Calculated properties

Crystal & Symmetry & System & Theory & Remark & Result \\
\hline
diamond cubic Si & #227 & Ag$_{\mathrm{Si}}$-H$_{\mathrm{i}}$ pair, charge +1, spin 1/2, about C1 symmetry, nucleus: Si with 4 Si at 2.33 to 2.36 Å, 6.14 Å from the atom with the most spin & DD-PBE0 on HSE06 geometries & - & spin density integrated over the atom's Voronoi cell 0.032 electrons \\
4H-SiC & - & F$_{\mathrm{C}}$-N$_{\mathrm{C}}$ pair, 4H polytype, charge +1, spin 1/2, on the hexagonal site of C and the quasi-cubic site of C, about C1 symmetry, nucleus: Si with 3 C at 1.87 to 1.98 Å, 3.21 Å from the atom with the most spin & DD-PBE0 on HSE06 geometries & this charge is never the stable one & spin density integrated over the atom's Voronoi cell 0.101 electrons \\
ordered Hf$_{0.5}$Zr$_{0.5}$O$_{2}$ & #7 & F$_{\mathrm{O}}$-H$_{\mathrm{i}}$ pair, polar orthorhombic phase, Hf and Zr in alternate (001) planes, charge +1, spin 1/2, on the O site with 1 Hf and 2 Zr at a mean 2.11 Å, about C1 symmetry, nucleus: F with 2 Zr at 2.20 to 2.30 Å, 1 Hf at 2.25 Å and 1 O at 2.46 Å, part of the defect, 2.2 Å from the atom with the most spin & HSE06 hybrid DFT & this charge is never the stable one & spin density integrated over the atom's Voronoi cell 0.017 electrons; p contribution to the site's PAW-sphere spin magnetisation 0.001 electrons \\
ZnGaInO$_{4}$ & #10 & Zn$_{\mathrm{Ga}}$-Zn$_{\mathrm{Ga}}$ pair, Ga and Zn ordered in rows, charge 0, spin 1, about C2h symmetry, nucleus: Zn with 4 O at 1.93 to 2.01 Å, part of the defect, 2.01 Å from the atom with the most spin, mean of 2 alike & DD-PBE0 on HSE06 geometries & - & spin density integrated over the atom's Voronoi cell 0.018 electrons \\